Computed values

Formula  Space group  Case  Theory  Remark  Result
InGaZnO4 (indium gallium zinc oxide)  P2/m  N_O, Ga and Zn ordered in rows, charge +1, spin 1, on the O site with 2 Ga and 2 Zn at a mean 1.99 Å, about Cs symmetry, nucleus: Zn with 3 O at 1.95 to 1.97 Å and 1 N at 2.04 Å, 2.04 Å from the atom with the most spin, mean of 2 alike  HSE06  this charge is never the stable one  quadrupole coupling constant of ⁶⁷Zn 22.3 MHz; quadrupole asymmetry parameter 0.50; net unpaired spin inside the atomic Voronoi polyhedron 0.050 electrons; s-orbital spin population in the atom's PAW sphere -0.008 electrons; p contribution to the site's PAW-sphere spin magnetisation 0.009 electrons; d-orbital spin population in the atom's PAW sphere 0.049 electrons
wurtzite zinc(II) oxide  -  N_O–V_O, charge 0, spin 1/2, about Cs symmetry, nucleus: Zn with 3 O at 1.94 to 1.95 Å, with the most spin, mean of 2 alike  DD-PBE0 on HSE06 geometries  this charge is never the stable one  quadrupole coupling constant of ⁶⁷Zn 38.5 MHz; net unpaired spin inside the atomic Voronoi polyhedron 0.183 electrons